Computed values

the gas-phase protolysis Ti(CH3)2Cp2 + HCl → Ti(CH3)Cp2Cl + CH4 was studied in PBE0-D3(BJ)//ωB97X-D3(BJ) (remark: the same calculation in ωB97M-V missed its lab check on transition metals' reaction enthalpies), where its heat of reaction ΔH at 298 K equals -189.1 kJ mol⁻¹.

Within r2SCAN, a Ga atom (neighbours O at 1.95, 1.95, 1.97, 1.97 and 2.08 Å; H at 1.74 Å; nearest metal In at 2.78 Å; 1.74 Å from the defect) at an O vacancy holding one H (charge -1; as H on metal; the missing O was bonded to 2 In and 1 Ga; nearest metals Ga at 1.8 Å, In at 2.0 Å, In at 2.4 Å, In at 3.4 Å and In at 3.5 Å) in indium gallium oxide (amorphous, 2 In per 1 Ga) (remark: such values missed their lab check; a learned potential made the glass; it may ionize in a larger cell; metals trap two of the electrons, and in HSE06 such forms are almost never as stable as charge +1; includes a lasting rearrangement of the glass) is found to have a C_Q (e²qQ/h) of ⁷¹Ga of 9.3 MHz and an EFG asymmetry parameter η of 0.71.

Within LAK on r2SCAN geometries, an O atom (bonded to 2 In and 1 Zn; 3.68 Å from the defect) at an O vacancy (charge +2; the missing O was bonded to 1 In and 3 Zn; nearest metals Zn at 1.9 Å, Zn at 2.3 Å, Zn at 2.4 Å, In at 2.5 Å and In at 3.3 Å) in indium zinc oxide (amorphous, 2 In per 1 Zn) (remark: such values missed their lab check; a learned potential made the glass) is found to have a ¹⁷O quadrupolar coupling constant C_Q of 4.11 MHz.

Tc on Al's site in α-Al2O3 in R-3c (charge +2, spin 1, about C1 symmetry, nucleus: Al with 6 O at 1.79 to 2.12 Å, 2.88 Å from the atom with the most spin) was studied in PBEsol on HSE06 geometries, where its quadrupole coupling constant C_Q(²⁷Al) equals -3.68 MHz and its N↑ − N↓ in the atom's Voronoi cell equals 0.005 electrons.

Liᵢ–Fe(Ga) in hexagonal GaN (charge 0, Cs symmetry, local vibrational mode: the 5th highest of 6, mostly of atoms other than the defect's Li, in a phonon gap) was studied in r2SCAN (remark: its lab check passed, but had no case like this), where its harmonic isotope shift for ⁷Li → ⁶Li substitution at the defect Li site equals 0.3 1/cm.

Within rev-vdW-DF2, atomic H adsorbed on Si-terminated C54-TiSi2(111) precovered with 6.6 I per nm² (1.36 nm² cell) (remark: this method missed its lab check on clean surfaces; the surface itself rearranges) is found to have a formation energy E_f with respect to gaseous H₂ of -0.08 eV and an adsorption energy difference from the bare surface (positive if weaker) of 0.18 eV.

Within RPBE//rev-vdW-DF2, CH₃NCH₂* → CH₃NCH* + H* on θ-CuAl₂(101) (Al/Cu-terminated) is found to have an E_a from the adsorbed reactant of 0.99 eV and a TS energy vs. gas-phase reactant of 0.30 eV.

A Ge(Hf) center in Hf1 O4 Zr1 in Pc (net spin 1 μB at charge +1 and 0 μB at charge 0) was studied in HISS + one-dimensional multiphonon theory with HSE06 coupling (remark: the carrier changes its orbital on the way; the host also self-traps holes; from an extrapolated curve; near or past the s-wave limit, so it only shows fast capture; such values missed their lab check badly, and real capture can be far faster), where its hole capture cross section by direct multiphonon emission at 300 K for the defect in charge state 0 equals 1.6e-14 cm².

Within CCSD(T)//ωB97X-D3(BJ), the gas-phase dissociative ionization e⁻ + Co(CO)(NO)(CNMe) → Co(CO)(NO) + CNMe⁺ + 2 e⁻ (CNMe: methyl isocyanide) (remark: not checked against measurements; some of this molecule's thresholds have a large triples correction) is found to have a thermochemical onset at 0 K of 13.12 eV.

Fluorine trapped by the tungsten vacancy in Si2 W1 in I4/mmm (F next to 1 Si) was studied in r2SCAN (remark: rough, from a coarse k-mesh), where its Ω_rel equals 3.7 Å3.

Within LAK on r2SCAN geometries, an O atom (bonded to 2 In and 2 Zn at 1.94 to 2.45 Å) in amorphous In-Ga-Zn oxide (In:Ga:Zn = 3:1:1) (defect-free, quenched sample 6) (remark: such values missed their lab check; a learned potential made the glass; the sign means little, as η is near 1) is found to have a ¹⁷O quadrupolar coupling constant C_Q of -3.48 MHz.

Within HSE06, P(Si)–F(O) in N2 O1 Si2 in Cmc2₁ (charge +1, spin 1/2, about C1 symmetry, nucleus: N with 1 P at 1.64 Å and 2 Si at 1.76 to 1.78 Å, 1.64 Å from the atom with the most spin) is found to have a spin-up minus spin-down p occupation in the atom's PAW sphere of 0.092 electrons.

aluminum substituted on the hafnium site at the 180° domain wall on (010) in ferroelectric Pca2_1 HfO₂ (with the tetragonal pattern kept and the polar layers in register, at -1% biaxial strain across the polar axis, charge -1, defect at (0, 0, 0) of the non-polar parent's cell, one defect per 53 Å² of wall, wall moving with oxygen staying in its cation tetrahedron) was studied in PBEsol on r2SCAN+rVV10 geometries (remark: not checked against measurements), where its domain-wall propagation barrier in the absence of the defect, at equal wall area equals 0.182 eV.

Al(CH₃CH(CH₂)CH₃)(Cp)* → Al(Cp)* + CH₃CH(CH₂)CH₃* at the Al-terminated Ni₂Al₃(101̄1) surface was studied in RPBE//rev-vdW-DF2 (remark: this method puts whole depositions too far uphill), where its ΔE of reaction with adsorbates at infinite separation equals -1.03 eV.

Ir on Ga's site in zinc-blende GaAs in F-43m (charge +1, spin 1/2, about C3v symmetry, nucleus: Ga with 4 As at 2.45 to 2.46 Å, 7.02 Å from the atom with the most spin, mean of 3 alike) was studied in HSE06 (remark: sensitive to the k-mesh; rough, as it's sensitive to the k-mesh; the isotropic part lacks core polarization), where its isotropic hyperfine parameter a(⁶⁹Ga) equals 19.0 MHz and its anisotropic part (A∥ − a_iso)/2 of the ⁶⁹Ga hyperfine interaction equals 0.93 MHz.

Within rev-vdW-DF2, atomic hydrogen adsorbed on the Si–Ti-terminated (0001) surface of Ti₅Si₃ (the most weakly bound atom of an adsorbed layer of 10.4 H atoms/nm² (5 per cell), with the others left on the surface, most stable site) is found to have a magnitude of the largest host-atom displacement from all H in the simulation cell of 0.23 angstrom and an energy needed to deform the host lattice to accommodate all H atoms in the cell of 0.36 eV.

An O atom (bonded to 1 Al at 1.78 Å and 2 Hf at 2.03 to 2.15 Å; bonded to the added Al; 1.7 Å into the amorphous HfO2 from the electrode's outer plane) at Al on Ta's site (in the electrode's outer plane) in a stack of metal-insulator-metal stack (amorphous HfO₂, TaN(001) electrodes, O excess of 4.8 atoms/nm²) was studied in r2SCAN (remark: one small model of the interface; the stack has a lower, rebuilt form), where its Bader atomic charge Q_B(O) in the electronic ground state equals -1.48 e and its number of screening electrons drawn onto the core-hole atom in states within roughly 1 eV of the Fermi energy equals 0.00.

Within HSE06 on r2SCAN+rVV10 geometries, the 180° domain wall on (010) in polar orthorhombic (Pca21) ZrO2 (with the tetragonal pattern reversed and the polar layers in register, which is locally Pbca, strained across the polar axis by +1.5% along a and 0% along b) (remark: not checked against measurements) is found to have a DW energy of 18.5 mJ/m².

Within ωB97X-D3(BJ), the vapor-phase conversion of MoO₂I₂ and TiCl₄ into MoO₂ClI and TiCl₃I by exchange of ligands is found to have an entropy change at 298 K and 1 bar from the separated reactants to the singlet activated complex of step 1 of 2 of -175.4 J/(mol K) and a change in zero-point energy from the free reactants to the transition state of step 1 of 2 on the singlet surface of 1.8 kJ mol⁻¹.

Within r2SCAN, a single Ca interstitial in borosilicate glass containing four B per 15 Si atoms (charge 0, mean over cells' lowest sites) (remark: the glass is a bond-switching model) is found to have an atoms-in-molecules (AIM) charge on Ca of 1.65 e and a M_tot of 0.0 Bohr magnetons.

Within ωB97M-V//ωB97X-D3(BJ), the gas-phase dissociative ionization e⁻ + Cr(CO)5(SMe2) → Cr(CO)4(SMe2)⁺ + CO + 2 e⁻ (remark: not checked against measurements; far from the other functionals; the double hybrid and the other functionals disagree; a ground state's spin is unsure) is found to have a thermochemical onset at 0 K of 8.09 eV.

Within r2SCAN, Al1 Co1 in Pm3̄m (in uniaxial strain normal to (111), lateral lattice held) (remark: run without spin, though a magnetic state lies lower at the highest stress) is found to have a minimum phonon frequency over q-points commensurate with a small supercell at a tensile strain of 21% (excluding acoustic modes at Γ, imaginary given as negative) of 2.21 THz.

Within RPBE//rev-vdW-DF2, the reaction Hf(CH3)2(Cp)* → Hf(CH3)2* + (Cp)* on Hf/N-terminated HfN(100) (remark: this method puts whole depositions too far uphill) is found to have a ΔE of reaction with adsorbates at infinite separation of 0.73 eV.

Within PBEsol, the band of the Si-O stretch of O bonded to Hf and Si (mixed with the Hf-O stretch of O bonded to Hf and Si; one mode per cell) at the reacting site before the step Hf-O-H* + Hf(NMe2)4 → Hf-O-Hf(NMe2)3* + HNMe2 (earlier: HfCl4 binds at O-H and loses Cl as HCl, then H2O replaces the grafted group's Cl with OH, releasing HCl (three times)) on (101)-oriented alpha-cristobalite SiO₂ with 4.9 Q3 Si-OH surface sites per nm² (1.6 nm² cell) is found to have an average bond length for the stretching mode of 1.619 angstrom.

gaseous Rh(EtCp)(cod) (name: (1,5-cyclooctadiene)(ethylcyclopentadienyl)rhodium) was studied in G0W0@ωB97X-D3(BJ)//ωB97X-D3(BJ) (remark: not checked against measurements), where its binding energy of occupied level 25 counted down from the HOMO, degenerate levels counted once equals 20.3 eV, its binding energy of occupied level 26 counted down from the HOMO, degenerate levels counted once equals 21.0 eV, its binding energy of occupied level 27 counted down from the HOMO, degenerate levels counted once equals 21.9 eV, its binding energy of occupied level 28 counted down from the HOMO, degenerate levels counted once equals 22.2 eV, its binding energy of occupied level 29 counted down from the HOMO, degenerate levels counted once equals 23.9 eV and its binding energy of occupied level 30 counted down from the HOMO, degenerate levels counted once equals 24.5 eV.

A Cl atom (bonded to 2 Ir of the surface) of reacted SiMe2Cl2 (split into C2H6ClSi (on Ir and O) and Cl (on Ir)) on Ir(111)-(2×2) with 0.25 ML of O in fcc sites (coverage 0.98 per nm²) was studied in PBEsol ΔSCF on r2SCAN+rVV10 geometries (remark: its lab check passed, but had no case like this; other products may be lower), where its Cl 2p3/2 BE (vs. E_F, one-point calibration to experiment) equals 198.29 eV.

the bond-breaking step (CH₃)₃CNH₂* → CH₃C(CH₂)(CH₃)NH₂* + hydrogen adatom on ruthenium (0001) with a preadsorbed PF₃ density of 2.9 nm⁻² (1.02 nm² cell) was studied in harmonic transition-state theory on RPBE//rev-vdW-DF2 (remark: may be too fast, as any rise to the separated fragments isn't counted), where its log₁₀ of the forward rate constant k_f (s⁻¹) at 200 °C equals 2.1, its log₁₀ of the forward rate constant k_f (s⁻¹) at 300 °C equals 3.8 and its log₁₀ of the forward rate constant k_f (s⁻¹) at 400 °C equals 5.1.

B on C's site next to a vacancy of Si in 4H-SiC in P63mc (on the hexagonal site of Si and the quasi-cubic site of C, net spin 1 μB at charge 0 and 2 μB at charge -1, in a metastable form at charge 0) was studied in HSE06 (remark: the same atoms are lower as another defect; may be a broken-symmetry spin state; such values missed their lab check), where its full width at half maximum of the emission band at 0 K for electron capture at charge 0 equals 0.32 eV and its emission linewidth at 0 K for hole capture by the -1 charge state equals 0.31 eV.

A C atom (in C4H12NSi; bonded to 2 H, N and C; one of 2 alike) of the adsorbed product of the step O-H* + SiH2(NEt2)2 → O-SiH2(NEt2)* + HNEt2 on hydroxylated bixbyite In2O3(111), with 3.4 bridging OH per nm² (coverage 0.56 per nm²) was studied in r2SCAN+rVV10 (remark: the product may have lower forms), where its shortest C–H bond length equals 1.09 angstrom, its longest C-H bond distance equals 1.10 angstrom, its C–N bond length equals 1.50 angstrom, its r(C-C) equals 1.52 angstrom and its height along the surface normal, measured from the adsorbate-free slab's topmost heavy atom equals 1.9 angstrom.

An Ag(Ti) center in tetragonal SrTiO₃ (net spin 2 μB at charge -1 and 1 μB at charge -2) was studied in HSE06 + one-dimensional multiphonon theory (remark: the carrier changes its orbital on the way; depends on the cell's size; may include a distortion of the host itself; from an extrapolated curve; depends on where the coupling is taken; such values missed their lab check badly, and real capture can be far faster), where its σ_n (direct multiphonon, 300 K, q = -1) equals 4.7e-17 cm², its σ_n (direct multiphonon, 150 K, q = -1) equals 2.4e-17 cm², its σ_n (direct multiphonon, 450 K, q = -1) equals 8.4e-17 cm², its direct multiphonon rate coefficient for electron capture at T = 300 K into the defect with initial charge q = -1 equals 5.4e-10 cm³/s and its E_a of the electron capture cross section around 300 K, defect initially in charge state -1 equals 0.03 eV.

Cu substituting for Si at the coincidence interface of B20 CoSi(001) with O-terminated α-quartz SiO2(0001) (one solute atom per 1.54 nm², matched at 8:7 surface cells, rotated by 0°, SiO2 strained by 2.9% and 1.8%) was studied in RPBE (remark: not checked against measurements; an idealized interface, with no sites tried inside the SiO2; the partner has distorted; the host has moments that may be an artifact; the interface was relaxed in a higher electronic state), where its E_seg,min (from a substitutional site in bulk CoSi, negative if bound) equals -0.77 eV.

Mg in place of Ga paired with Hf in place of Ga at the 180° domain wall on (21-30) in wurtzite GaN (an IDB* with a kink every 2½ cells, whose step moves those kinks, charge 0, defect at (0.333, 0.667, 0) and (-0.667, -0.333, 0) of the non-polar parent's cell, one defect per 87 Å² of wall) was studied in LDA on r2SCAN+rVV10 geometries (remark: not checked against measurements), where its E_bind (defect–wall, positive when attractive) equals 0.140 eV and its energy difference between the two domains (absolute value) equals 0.000 eV.